GGA-PBEsol run on Re diffusion along the Σ5 (210)[001] symmetric tilt grain boundary in fcc Ir (remark: the same calculation in r2SCAN missed its lab check) finished: E(substitutional Re) − E(most stable Re state there) = 0.00 eV, energy of the Re–vacancy pair on the Ir lattice sites above the Re ground-state configuration there = 1.31 eV, energy penalty for Re as an interstitial or interstitialcy relative to its most stable state there = 1.93 eV